Simulation summary

Calculations on ordered Rb0.5K0.5CO (space group No. 63) (uniaxial strain ∥ [010]: +3%, transverse dimensions constant) with PBEsol yield an energy difference ΔE with respect to the unstrained lattice of 3.295 meV/atom and a uniaxial normal stress (compression negative) of 2.135 GPa. With r2SCAN, we obtain for ordered Hg0.5Zn0.5Se (space group No. 8) (ε_[11-20] = +1.5%, uniaxial) an energy difference ΔE with respect to the unstrained lattice of 0.945 meV/atom and a uniaxial normal stress (compression negative) of 0.775 GPa. Calculations on Pb3SnSe3Te (space group No. 38) (-3% (001) biaxial strain, out-of-plane dimension fixed) with GFN1-xTB (tight binding) yield an energy difference ΔE with respect to the unstrained lattice of 33.66 meV/atom and a ⟨σ∥⟩ (tension positive) of -7.170 GPa. With r2SCAN, we obtain for Ge6Se5Te (space group No. 12) (ε_[010] = +0.5%, uniaxial) an energy difference ΔE with respect to the unstrained lattice of 0.126 meV/atom and a uniaxial normal stress (compression negative) of 0.393 GPa. With WC, we obtain for chalcopyrite silver gallium disulfide (space group No. 122) (ε_[100] = +1%, uniaxial) an energy difference ΔE with respect to the unstrained lattice of 0.306 meV/atom and a uniaxial normal stress (compression negative) of 0.401 GPa. Calculations on Cu4HfZrSe6 (space group Pm) (+0.8% uniaxial strain along [010]) with rev-vdW-DF2 yield an energy difference ΔE with respect to the unstrained lattice of 0.438 meV/atom and a uniaxial normal stress (compression negative) of 0.826 GPa. Calculations on Ge3Si (space group P21/m) (+2% biaxial strain in the (001) plane) with PBEsol yield an energy difference ΔE with respect to the unstrained lattice of 8.713 meV/atom and a ⟨σ∥⟩ (tension positive) of 3.152 GPa. Calculations on HfRh4In2Si (space group P4/mmm) (-2% biaxial strain in the (001) plane) with r²SCAN+SOC (remark: doubtful) yield an energy difference ΔE with respect to the unstrained lattice of 8.123 meV/atom. Calculations on magnesium metagermanate ilmenite (uniaxial strain ∥ [1-100]: -1.5%, transverse dimensions constant) with PBEsol yield an energy difference ΔE with respect to the unstrained lattice of 2.758 meV/atom and a uniaxial normal stress (compression negative) of -5.571 GPa. With bond-order (force field), we obtain for SC16 GaAs (space group Pa-3) (+2.4% biaxial strain in the (001) plane, other dimensions held) an energy difference ΔE with respect to the unstrained lattice of 11.14 meV/atom and a ⟨σ∥⟩ (tension positive) of 3.909 GPa. With PET-OMat-S (machine-learned potential), we obtain for ZrIrCo4 (space group No. 216) (ε_[001] = +0.5%, uniaxial) an energy difference ΔE with respect to the unstrained lattice of 0.206 meV/atom and a uniaxial normal stress (compression negative) of 0.989 GPa. Calculations on Sc2Ni2Ge3 (space group No. 63) (under biaxial strain of -0.5% in the (001) plane) with PET-OMat-S (machine-learned potential) yield an energy difference ΔE with respect to the unstrained lattice of 0.508 meV/atom and a ⟨σ∥⟩ (tension positive) of -1.024 GPa. With N12, we obtain for CdGa4Sb4Se (space group No. 160) (under biaxial strain of +1.6% in the (0001) plane) an energy difference ΔE with respect to the unstrained lattice of 4.341 meV/atom and a ⟨σ∥⟩ (tension positive) of 1.637 GPa. Calculations on keatite (silicon(IV) oxide) (ε_[001] = -0.75%, uniaxial) with non-SCC DFTB (tight binding) yield an energy difference ΔE with respect to the unstrained lattice of 0.024 meV/atom and a uniaxial normal stress (compression negative) of -0.033 GPa. Calculations on chi-WCo3 (under biaxial strain of +1.2% in the (0001) plane) with PET-OMat-S (machine-learned potential) yield an energy difference ΔE with respect to the unstrained lattice of 5.353 meV/atom and a ⟨σ∥⟩ (tension positive) of 6.118 GPa. With MACE-MPA-0 (machine-learned potential), we obtain for Mg3La3NiPd2 (space group No. 189) (under biaxial strain of +1% in the (10-10) plane) an energy difference ΔE with respect to the unstrained lattice of 1.223 meV/atom and a ⟨σ∥⟩ (tension positive) of 0.803 GPa. Calculations on strontium molybdenum trioxide (SrMoO3) (space group No. 74) (under biaxial strain of -1.6% in the (001) plane) with PET-OMAD-S (machine-learned potential) yield an energy difference ΔE with respect to the unstrained lattice of 4.590 meV/atom and a ⟨σ∥⟩ (tension positive) of -3.920 GPa. Calculations on ordered Sb2S0.5Se1.5Te (space group No. 160) (under biaxial strain of -1% in the (0001) plane) with rev-vdW-DF2 yield an energy difference ΔE with respect to the unstrained lattice of 1.514 meV/atom and a ⟨σ∥⟩ (tension positive) of -0.842 GPa. With MACE-MPA-0 (machine-learned potential), we obtain for NiRh3Co4 (space group No. 99) (ε_[110] = -2.25%, uniaxial) an energy difference ΔE with respect to the unstrained lattice of 3.869 meV/atom and a uniaxial normal stress (compression negative) of -4.474 GPa. With rev-vdW-DF2, we obtain for AlIn3Br12 (space group C2) (+0.8% biaxial strain in the (100) plane) an energy difference ΔE with respect to the unstrained lattice of 0.476 meV/atom and a ⟨σ∥⟩ (tension positive) of 0.397 GPa. With r2SCAN, we obtain for AuCuBr6 (space group No. 148) (-3% (0001) biaxial strain, out-of-plane dimension fixed) an energy difference ΔE with respect to the unstrained lattice of 7.989 meV/atom and a ⟨σ∥⟩ (tension positive) of -1.665 GPa. With PET-OMat-S (machine-learned potential), we obtain for Co2ZrSi2 (space group No. 139) (ε_[100] = -1%, uniaxial) an energy difference ΔE with respect to the unstrained lattice of 0.930 meV/atom and a uniaxial normal stress (compression negative) of -2.163 GPa. Calculations on Cu2ZnGeTe4 (space group I-4) (+1.5% uniaxial strain along [001]) with PBEsol+D3(BJ)+U yield an energy difference ΔE with respect to the unstrained lattice of 0.758 meV/atom and a uniaxial normal stress (compression negative) of 0.657 GPa. Calculations on zinc aluminate spinel (uniaxial strain ∥ [110]: +1%, transverse dimensions constant) with PET-OMat-S (machine-learned potential) yield an energy difference ΔE with respect to the unstrained lattice of 1.046 meV/atom and a uniaxial normal stress (compression negative) of 3.430 GPa.